## NaCl-type BaSe, +2.4% isotropic strain within the (001) plane
MACE-MPA-0 (machine-learned potential) results
lowest optical phonon at the zone centre (negative if imaginary): 84.36 cm⁻¹

## CsScNb2O7 (P4/mmm)
MACE-MPA-0 (machine-learned potential) results
lowest optical phonon at the zone centre (negative if imaginary): -301.9 cm⁻¹

## HfZrPdAl (F-43m)
PET-OMat-S (machine-learned potential) results
lowest optical phonon at the zone centre (negative if imaginary): 96.45 cm⁻¹

## anatase TiO2 (I41/amd), +3% shear strain between [100] and [001]
rigid-ion Morse (force field) results
lowest optical phonon at the zone centre (negative if imaginary): 257.6 cm⁻¹

## hexagonal InGaO3 (P63/mmc)
PBEsol results
lowest optical phonon at the zone centre (negative if imaginary): 82.20 cm⁻¹

## RuCoNi2Si8 (P2/m)
PET-OMat-S (machine-learned potential) results
lowest optical phonon at the zone centre (negative if imaginary): 81.28 cm⁻¹

## NbP (I41md), +1% isotropic strain within the (100) plane
PET-MAD-S 1.6 (machine-learned potential) results
lowest optical phonon at the zone centre (negative if imaginary): 172.3 cm⁻¹

## Sn3Si7 (R3m), -2.4% isotropic strain within the (0001) plane
PET-OMat-S (machine-learned potential) results
lowest optical phonon at the zone centre (negative if imaginary): 44.43 cm⁻¹

## fluorite-type CoSi2 (Fm-3m), -0.8% biaxial strain in the (001) plane
rev-vdW-DF2 results
lowest optical phonon at the zone centre (negative if imaginary): 321.5 cm⁻¹

## B3 ZnO, uniaxial [111] strain of +0.8%
PET-MAD-S 1.6+D3(BJ) (machine-learned potential) results
lowest optical phonon at the zone centre (negative if imaginary): 394.5 cm⁻¹

## SnSe, two-dimensional structure
PBE results
lowest optical phonon at the zone centre (negative if imaginary): 48.65 cm⁻¹

## GeSnO3 (Amm2), with the lattice vectors of GeTiO3
MACE-MPA-0 (machine-learned potential) results
lowest optical phonon at the zone centre (negative if imaginary): -217.2 cm⁻¹